Calculated properties

crystal  system  functional  remark  result
Mo(CO)6 → SiHCl3 → H2 thermal ALD cycle for MoSi2 on Si-terminated hex-MoSi2(10-11)  doses: 10 Pa for 2 s then 100 Pa for 10 s then 100 Pa for 10 s, with 5 s purges  a mean-field microkinetic model on r²SCAN+rVV10//rev-vdW-DF2 (worse than guessing on published processes)  this model missed its lab check; the model has no sink for the precursor's carbon, so any that stays limits growth; some by-products' volatility is assumed; no growth of MoSi2; that may be false, as this functional puts deposition too far uphill  net growth per cycle of molybdenum at a deposition temperature of 400 °C 0.00 atoms/nm²; net growth per cycle of silicon at a deposition temperature of 400 °C 0.00 atoms/nm²
Mo(η3-C3H5)Cp(CO)2/purge/H2O/purge sequence for thermal ALD of Mo on Mo(111)  doses: 10 Pa for 2 s then 100 Pa for 10 s, with 5 s purges  a mean-field microkinetic model on rev-vdW-DF2 (worse than guessing on published processes)  this model missed its lab check; the precursor already loosens a ligand as it lands; the model has no sink for the precursor's carbon, so any that stays limits growth; saturation is unsure, as dense layers rebuild the surface; self-limited growth, with solid MoC favoured  net growth per cycle of molybdenum at a deposition temperature of 200 °C 1.6 atoms/nm²